First-principles data

We ran RPBE//rev-vdW-DF2 on CH₃NCH* → CH₃N* + CH* on the Al/Cu-terminated θ-CuAl₂(101) surface (remark: not checked against measurements) and found that its surface reaction energy ΔE, each adsorbate in its own cell is -0.09 eV.